Calculated properties

With PBEsol on HSE06 geometries, we obtain for the Be–Zr complex (Be_Al–Zr_Al) in AlN (aluminum nitride) (charge +1, spin 1/2, about C1 symmetry, nucleus: N with 3 Al at 1.88 to 1.89 Å, with the most spin) an isotropic ¹⁴N hyperfine coupling a of 15.3 MHz, an axial ¹⁴N hyperfine coupling b (A∥ = a + 2b) of 28.0 MHz, a quadrupole coupling eQVzz/h of ¹⁴N of 4.52 MHz and a net spin on the atom (in its Voronoi cell) of 0.611 electrons. Calculations on the C–C complex (C_B–C_N) in cubic boron nitride (charge +1, spin 1/2, about Cs symmetry, nucleus: N with 4 B at 1.53 to 1.58 Å, 2.65 Å from the atom with the most spin) with HSE06 hybrid DFT yield an isotropic ¹⁴N hyperfine coupling a of 1.39 MHz, an axial ¹⁴N hyperfine coupling b (A∥ = a + 2b) of 2.16 MHz, a quadrupole coupling eQVzz/h of ¹⁴N of 0.40 MHz, a field-gradient asymmetry η of 0.50, a net spin on the atom (in its Voronoi cell) of 0.031 electrons and a net s spin on the atom (in its PAW sphere) of 0.001 electrons.